When an ordered monolayer of the carboxylic acid C13H23F3O2 (R-COOH → RCOO* + ½ H2, R = 12,12,12-trifluorododecyl) on bare Cu(111) (3.04 molecules per nm², 1 per cell) is calculated with rev-vdW-DF2 (remark: this kind of calculation missed its lab check; such changes were mostly too negative), the work-function modification Δϕ due to the coating is -0.24 eV. We ran optB88-vdW on rev-vdW-DF2 geometries on an ordered monolayer of the thiol C6H5F9S (R-SH → RS* + H*, R = 1H,1H,2H,2H-perfluorohexyl, H* on a surface anion) on clean alpha-Al2O3 (0001) (2.56 molecules per nm², 1 per cell) (remark: this kind of calculation missed its lab check; such changes were mostly too negative) and found that its work function change upon coating (vacuum level shift, no band bending) is 0.16 eV. We ran optB88-vdW on rev-vdW-DF2 geometries on an ordered monolayer of the phosphonic acid C10H6F17O3P (R-PO(OH)2 → RPO3H* + H*, R = 1H,1H,2H,2H-perfluorodecyl, H* on a surface anion) on bare monoclinic HfO2(001) (3.79 molecules per nm², 1 per cell) (remark: this kind of calculation missed its lab check; such changes were mostly too negative; includes a rearrangement of the surface) and found that its work function change upon coating (vacuum level shift, no band bending) is 0.12 eV.